Simulation summary

A substitutional Sr impurity at the K site in cubic potassium hexafluoromanganate(IV) (1 in 8) was studied in r2SCAN (remark: doubtful), where its substitution energy equals -2.55 eV.
AuTa3 [P4/mmm] was studied in PBEsol, where its density of states within about 0.4 eV of the Fermi level equals 0.877 states/eV per atom.